DFT results

Formula, Space group, Case, Method, Remark, Result
Ge, Fd-3m, "H interstitial at the (111) CTB, q = +1, with respect to the lowest-energy site in the bulk", PBEsol on rescaled r2SCAN geometries (VASP), not checked against measurements, "site energy (0.0 Å from the fault's middle, beside 2 Ge) -0.102 eV"
F-43m InP containing 3.1×10²⁰ cm⁻³ of Te_P defects (1.56% of P sites), -, "periodically arranged neutral impurities, cell dimensions from r2SCAN+rVV10 for the undoped crystal, no spin-orbit interaction", LAK on r2SCAN geometries, not checked against measurements, shift of the valence band edge on doping (aligned at the host's cores) -0.021 eV; spectral weight kept by the valence band edge 99 %; share of the valence band edge on Te 1.1 %; shift of the conduction band edge on doping (aligned at the host's cores) -0.018 eV; spectral weight kept by the conduction band edge 99 %; share of the conduction band edge on Te 0.4 %
"(2×2)-O/Ru(0001) (0.25 ML, hcp hollow)", -, "Si atom (in SiH; bonded to H, and to 3 Ru of the surface) of reacted SiH4 (split into SiH2 (on Ru) and 2 × H (on Ru)), 0.99 nm⁻² coverage", r2SCAN+rVV10, other products may be lower, bond length Si-H 1.48 Å; shortest bond length Si-Ru (to the surface) 2.33 Å; longest bond length Si-Ru (to the surface) 2.35 Å; height above the adsorbate-free surface's top heavy atom 0.6 Å
a-SiO2 with OH coverage of 4.1 nm⁻², -, "C atom (in C6H16NSi; bonded to 3 H and C; one of 4 alike) of reacted SiH3(NiPr2) (split into C6H16NSi (on O) and H (on Si)), 0.69 nm⁻² coverage", PBEsol ΔSCF on r2SCAN+rVV10 geometries, "not checked against measurements; one small patch, and a learned potential made the glass; the surface is metastable, as it has a lower form; other products may be lower", core-level C 1s binding-energy shift (relative to C bonded to 3 H and C in gaseous SiH3(NiPr2)) -0.26 eV
pristine Pt(111), -, "reaction MoCl5 → MoCl4* + Cl* at a full inhibitor layer of 3-hexyne (bound by hexyne → C6H9* + ½ H2; 3.0 per nm²), less one molecule per cell,, in-plane cell area 1.67 nm², pressure of the gas 10 Pa", transition-state theory on rev-vdW-DF2//r2SCAN+rVV10, "not checked against measurements; an unconfirmed saddle; the product can fall back, so it assumes a further step that takes 1 s; with estimated vibrations", "log10 of the net rate per site in s⁻¹, ignoring competing reactions (250 °C) -3.5; log10 of the net rate per site in s⁻¹, ignoring competing reactions (400 °C) -5.6; log10 of the net rate per site in s⁻¹, ignoring competing reactions (550 °C) -7.0"
an isolated pair of neutral Be and O atoms, -, "lowest electronic state found, head-on collision, by centre-of-mass energy", scalar-relativistic PBE0, not checked against measurements, distance of closest approach (at 1000 eV) 0.180 Å; distance of closest approach (at 3000 eV) 0.0912 Å
non-crystalline InGaZnO4 formed by cooling at 270 kelvin per picosecond, -, "O atom (bonded to 2 Ga and 1 Zn; to 2 Ga and 2 Zn without the defect; 3.69 Å from the defect) at interstitial H (charge +1; as a hydroxyl; nearest metals Ga at 2.5 Å, Zn at 2.5 Å, Ga at 2.7 Å, Ga at 3.4 Å and In at 3.4 Å)", HSE06 on r2SCAN geometries, such values missed their lab check; a learned potential made the glass, quadrupole coupling C_Q of ¹⁷O -4.63 MHz
polar orthorhombic (Pca21) ZrO2 with C on 3.12% of the cation sites, -, "stress-free, one quasi-random Zr31CO64 cell, single domain, axis 1 the long one and 3 along the polarization as counted from fluorite", r2SCAN+rVV10, not checked against measurements, elastic constant C44 80 GPa; elastic constant C55 81 GPa; elastic constant C66 114 GPa